Calculated properties

compound  case  theory  remark  result
clean (-111) face of HfO2 in the monoclinic phase  C atom (in C9H24HfN3; bonded to 3 H and C; C-C 1.52 Å) of the adsorbed product of the step Hf(NEtMe)4 → Hf(NEtMe)3* + NEtMe*, surface concentration Γ = 0.76 nm⁻²  HSE06 ΔSCF on r2SCAN+rVV10 geometries  its lab check passed, but had no case like this; the product may have lower forms  C 1s core-electron binding energy (CEBE) from the adsorbate-free substrate's vacuum level on a scale anchored to one measured line 290.19 eV
amorphous SiO2 with 4.1 OH per nm²  C atom (in CH3; bonded to 3 H, and to O of the surface) of reacted CH2 (turned into CH3 (with H from the slab, on O)), coverage 0.69 per nm²  HSE06 ΔSCF on r2SCAN+rVV10 geometries  its lab check passed, but had no case like this; one small patch, and a learned potential made the glass; the surface is metastable, as it has a lower form; other products may be lower  C 1s core-electron binding energy (CEBE) from the adsorbate-free substrate's vacuum level on a scale anchored to one measured line 292.49 eV
OH-terminated amorphous Al2O3 (7.2 OH nm⁻²)  C atom (in CH3; bonded to 3 H, and to Al of the surface) of reacted AlMe3 (split into C2H6Al (on O) and CH3 (on Al)), surface concentration Γ = 0.90 nm⁻²  HSE06 ΔSCF on r2SCAN+rVV10 geometries  its lab check passed, but had no case like this; one small patch, and a learned potential made the glass; the surface is metastable, as it has a lower form; other products may be lower  C 1s core-electron binding energy (CEBE) from the adsorbate-free substrate's vacuum level on a scale anchored to one measured line 287.69 eV
Ru(0001)-(2×2) with 0.25 ML of O in hcp sites  C atom (in C10H9Ru; bonded to 2 C and Ru, and to 3 Ru of the surface) of the adsorbed product of the step RuCp2 → C10H9Ru* + H* (RuCp2 dissociates at a C-H bond of a ring), surface concentration Γ = 0.99 nm⁻²  PBEsol ΔSCF on r2SCAN+rVV10 geometries  its lab check passed, but had no case like this; the product may have lower forms  C 1s core-level binding energy relative to EF (calibrated against one experimental peak) 284.57 eV
clean surface of InGaZnO4 in the amorphous phase  C atom (bonded to 3 H and N; one of 2 alike) of intact adsorbed HNMe2, surface concentration Γ = 0.86 nm⁻²  r2SCAN ΔSCF on r2SCAN+rVV10 geometries  its lab check passed, but had no case like this; one small patch, and a learned potential made the glass  C 1s core-electron binding energy (CEBE) from the adsorbate-free substrate's vacuum level on a scale anchored to one measured line 292.03 eV
Ge(100)-p(2×2) (clean, buckled dimers)  C atom (in C3H9Si; bonded to 3 H and Si; one of 3 alike) of the adsorbed product of the step SiMe3(NMe2) → SiMe3* + NMe2*, surface concentration Γ = 0.78 nm⁻²  HSE06 ΔSCF on r2SCAN+rVV10 geometries  its lab check passed, but had no case like this; the product may have lower forms  C 1s core-electron binding energy (CEBE) from the adsorbate-free substrate's vacuum level on a scale anchored to one measured line 288.77 eV
Si(100)-(2×1), with one H on each dimer atom  C atom (in C8H11O2Si; bonded to 3 H and O; one of 2 alike) of the adsorbed product of the step Si-H* + SiPh(OMe)3 → Si-SiPh(OMe)2* + MeOH, coverage 0.85 per nm²  PBEsol ΔSCF on r2SCAN+rVV10 geometries  its lab check passed, but had no case like this; the product may have lower forms  C 1s core-electron binding energy (CEBE) from the adsorbate-free substrate's vacuum level on a scale anchored to one measured line 291.08 eV
bare NiSi(010), in the setting Pnma, whose b is the shortest axis  C atom (bonded to 2 H and 2 C) of intact adsorbed EtCOOH, coverage 0.89 per nm²  RPBE ΔSCF on r2SCAN+rVV10 geometries  its lab check passed, but had no case like this; the thin slab distorts; the surface is metastable, as it has a lower form; at best metastable, as a reacted form is lower; a bond of the surface opens  C 1s core-level binding energy relative to EF (calibrated against one experimental peak) 284.79 eV
β-Si3N4(0001) surface with 6.0 NH2 and 6.0 NH groups per nm²  C atom (in C12H30HfN3; bonded to 2 H, N and C; one of 6 alike) of the adsorbed product of the step N-H* + Hf(NEt2)4 → N-Hf(NEt2)3* + HNEt2, surface concentration Γ = 0.67 nm⁻²  PBEsol ΔSCF on r2SCAN+rVV10 geometries  its lab check passed, but had no case like this; the product may have lower forms  C 1s core-electron binding energy (CEBE) from the adsorbate-free substrate's vacuum level on a scale anchored to one measured line 289.42 eV
0.5 ML O(3-fold hollow)/Mo(110)-(2×1)  C atom (in C2H5; bonded to 3 H and C) of reacted GaEt3 (split into C4H10Ga (on O) and C2H5 (on Mo)), surface concentration Γ = 0.89 nm⁻²  PBEsol ΔSCF on r2SCAN+rVV10 geometries  its lab check passed, but had no case like this; other products may be lower  C 1s core-level binding energy relative to EF (calibrated against one experimental peak) 284.24 eV
bare, unpassivated (110) RuAl  C atom (bonded to 2 H and C, and to Ru of the surface) of intact adsorbed C2H4, surface concentration Γ = 1.00 nm⁻²  PBEsol ΔSCF on r2SCAN+rVV10 geometries  its lab check passed, but had no case like this  C 1s core-level binding energy relative to EF (calibrated against one experimental peak) 283.66 eV
hydroxylated (-111) surface of monoclinic ZrO2 with 4.5 bridging OH groups per nm²  C atom (bonded to 3 H and Si; one of 2 alike) of intact adsorbed SiMe2(NMe2)2, surface concentration Γ = 0.75 nm⁻²  HSE06 ΔSCF on r2SCAN+rVV10 geometries  its lab check passed, but had no case like this; a bond of the surface opens  C 1s core-electron binding energy (CEBE) from the adsorbate-free substrate's vacuum level on a scale anchored to one measured line 289.61 eV
model 4 of SiO2 on polar 4H-SiC surfaces  mean line of the regular C atoms inside the 4H-SiC in a stack  r2SCAN ΔSCF on HSE06 geometries  one small model of the interface  C 1s binding energy relative to the 4H-SiC valence band maximum, calibrated to one measured line 281.80 eV
bare, unpassivated (100) TiN  C atom (bonded to 3 H and N; one of 4 alike) of intact adsorbed SiMe2(NMe2)2, surface concentration Γ = 0.86 nm⁻²  r2SCAN ΔSCF on r2SCAN+rVV10 geometries  its lab check passed, but had no case like this; the hole is probably overscreened in this small cell  C 1s core-level binding energy relative to EF (calibrated against one experimental peak) 287.17 eV
clean Ir(111)  C atom (in CH3Al; bonded to 3 H and Al) of reacted AlHMe2 (split into CH3Al (on Ir), H (on Ir) and CH3 (on Ir)), surface concentration Γ = 0.98 nm⁻²  RPBE ΔSCF on r2SCAN+rVV10 geometries  its lab check passed, but had no case like this; other products may be lower  C 1s core-level binding energy relative to EF (calibrated against one experimental peak) 283.34 eV